Simulation summary

Task: estimate the EAM (force field) result for Fe3Ni4Pt [P4/mmm] (+0.5% strain applied along the [001] axis).
Answer: energy relative to the unstrained cell 0.073 meV/atom and uniaxial stress, positive in tension 0.422 GPa